Calculated properties

AlAg2BTe3Se in P1; HSE (remark: doubtful: it includes the strain energy of another functional's geometry); enthalpy of mixing ΔH_mix from the I-4 end members Ag2AlBSe4 and Ag2AlBTe4 9.421 meV atom⁻¹